DFT results

compound	space group	case	method	lattice thermal conductivity (κl) along [100] [W m⁻¹ K⁻¹]	lattice thermal conductivity along the b axis [W m⁻¹ K⁻¹]	lattice thermal conductivity along the c axis [W m⁻¹ K⁻¹]
tetragonal Zr2RuPdSb2	#122	at 600 K	r2SCAN	6.5	6.5	6.4